First-principles data

hexagonal La(0001) on top of trigonal CaMg₂Bi₂(0001), coincidence cell 2 by r²SCAN+rVV10 with HSE06 band edges (remark: this method failed a lab check: a barrier's change between two metals on one substrate) => electron barrier 0.371 eV